## bare Mo(110), MoO2Br2 adsorbed on a full inhibitor layer of aniline (bound by aniline → C6H6N* + ½ H2; 2.6 per nm²), 1.54 nm² cell
rev-vdW-DF2//r2SCAN+rVV10 results
remark: not checked against measurements; the adsorbed precursor has a lower state, perhaps behind a barrier; the inhibitors move aside, over an unknown barrier
adsorption energy of the intact molecule, negative when bound: -0.91 eV

## pristine W(110), bis(2,4-dimethylpentadienyl)ruthenium adsorbed, 1.13 nm² cell
rev-vdW-DF2//r2SCAN+rVV10 results
remark: this method missed its lab check on desorption; crowded by its periodic images; the adsorbed molecule has a nearly broken bond
adsorption energy of the intact molecule, negative when bound: -4.59 eV